According to HISS, MgNi4P2 (P42/mnm, tetragonal) has a density of states within about 0.4 eV of the Fermi level of 0.355 states/eV per atom. At the PBEsol+SOC level, Sb substituting for Cu (Sb_Cu) in tetragonal SrCuO2 (25% Sb substitution) (remark: doubtful: the average over energy may be far from the value at the Fermi level itself, and can even change the other way) shows a density of states within about 0.4 eV of the Fermi level of 0.179 states/eV per atom. According to BEEF-vdW, Ti5Co6Cu (Immm, orthorhombic) has a density of states within about 0.4 eV of the Fermi level of 0.940 states/eV per atom. At the DFT-PBEsol level, a (010)-oriented In2Ga3As2Sb3 surface (Imm2, orthorhombic) (8.6 Å thick) shows an ionization energy of 4.50 eV. According to PBEsol+SOC, Mn substituting for Zn (Mn_Zn) in Zn2SiO4 (I-42d, tetragonal) (sublattice concentration 1/12) has a net spin moment of the cell of 4.999 μB, a largest spin moment on one atom of 4.403 μB and a largest orbital moment on one atom, in size of 0.001 μB. According to r²SCAN+rVV10, a (100)-oriented Cs3AgF4 surface (Immm, orthorhombic) (4.0 Å thick) has an electron affinity of 0.55 eV. At the r²SCAN+D3(BJ) level, a (010)-oriented SrCaMgP2 surface (Cmc21, orthorhombic) (8.2 Å thick) shows an electron affinity of 1.66 eV. At the PET-OMat-S (machine-learned potential) level, Y2PdGa2 (C2/m, monoclinic) shows a lowest optical phonon at the zone centre (negative if imaginary) of 64.59 cm⁻¹. According to r²SCAN+D3(BJ)-ATM, a neutral W vacancy (V_W) (next to 2 Ta and 6 W) in TaW8 (I4/mmm, tetragonal) (27-atom simulation cell) (remark: doubtful) has a density of states within about 0.4 eV of the Fermi level of 0.510 states/eV per atom. According to DFT-HSE06, Y2GeO5 (C2/c) has a formation energy of -3.06 eV/atom. At the PBEsol+DMFT level, a neutral vanadium vacancy (Vac_V) (6-fold site) in WVS3Te (P3m1, trigonal) (36-atom simulation cell) shows a largest lasting moment of a d shell in the paramagnet of 0.737 μB and a largest instantaneous moment of a d shell of 1.955 μB. At the DFT-r2SCAN level, La substituting for Ti in ilmenite NiTiO3 (R-3) (1 in 8) (remark: not the ground state) shows a net spin moment of the cell of 15 μB and a largest spin moment on one atom of 1.619 μB. At the rMS-RPBEl level, Hf2Zr3Al (Amm2, orthorhombic) shows a volume of 21.7 Å³/atom. According to r²SCAN+D3(BJ), a sheet of CdBr2 (R-3m, rhombohedral) (layer count 3) has a mean electron effective mass of 0.31 m_e. According to DFT (LDA), N substituting for O (N_O) in CsRb2IrO4 (I-4m2, tetragonal) (sublattice concentration 1/16) (remark: doubtful: the moment doesn't fit the electron count, so bands are partly filled on this k-mesh) has a net spin moment of the cell of 6.015 μB and a largest spin moment on one atom of 0.923 μB. According to PET-OMat-S (machine-learned potential), CdZnSiGeAs4 (I-4, tetragonal) has a volume of 24.2 Å³/atom. According to DFT-r2SCAN, a (010)-oriented CsAuClF2 surface (C2/m, monoclinic) (9.8 Å thick) has a surface energy of 0.16 J/m2. At the MACE-MPA-0 (machine-learned potential) level, Sc substituting for Sr (Sc_Sr) in Sr2SnO4 (P42/ncm, tetragonal) (sublattice concentration 1/8) shows a substitution energy of -0.79 eV. According to optPBE-vdW, Pt2NiCu3 (I41/amd) (remark: doubtful: it includes the strain energy of another functional's geometry) has a formation energy of -0.08 eV/atom. According to DFT-HSE06, a (110)-oriented GeSi3 surface (I-42d, tetragonal) (d_slab = 7.8 Å, hydrogen termination) has a distance between the film's outermost nuclei other than H of 5.831 Å and a shortest distance between two atoms other than H of 2.340 Å. According to DFT-r2SCAN, Cd4MgSTe4 (P1, triclinic) has a volume of 32.6 Å³/atom. At the DFT-PBEsol level, Cs3K2RbS6 (Imm2, orthorhombic) shows a shear modulus (Hill average) of 4.36 GPa, a Young's modulus (Hill average) of 11.87 GPa, a highest zone-centre vibration of the computed cell of 484.5 cm⁻¹, an energy of mixing from CsRbS2 and CsKS2 in the Imm2 structure of -0.102 meV/atom, a Poisson's ratio (Hill average) of 0.362 and a longitudinal speed of sound in a polycrystal of 2.695 km/s. At the OFR2 level, Cd substituting for Ga (Cd_Ga) in Ba2Pt5Ga4 (Fmmm, orthorhombic) (sublattice concentration 1/12) (remark: doubtful: it includes the strain energy of another functional's geometry) shows a substitution energy of 0.81 eV. At the DFT-PBEsol level, CoPtZn2 (Fm-3m) shows a volume of 12.7 Å³/atom.